| Crystal | Space group | Case | Theory | Remark | net spin magnetization integrated over the cell [μ_B] | Maximum atom-resolved spin moment [μ_B] |
|---|---|---|---|---|---|---|
| HfZrS4 | C2/m, No. 12 | substitutional bismuth impurity at the zirconium site (Bi_Zr), dopant: Bi, 25% | rev-vdW-DF2 | doubtful | 0.273 | 0.025 |
| Mo4S3Se5 | P3m1, No. 156 | substitutional niobium impurity at the molybdenum site (Nb_Mo) (site 1 of 4), sublattice concentration 1/12 | GGA-PBEsol | doubtful | 0.015 | 0.004 |
| Rb2MoAgCl6 | Fm-3m | S substituting for Cl, 1 in 18 | GGA-PBEsol | - | 8 | 2.377 |
| t-ZrO2 | - | substitutional tantalum impurity at the zirconium site (Ta_Zr), dopant: Ta, 25% | GGA-PBEsol | doubtful: the moment doesn't fit the electron count, so bands are partly filled on this k-mesh | 0.889 | 0.551 |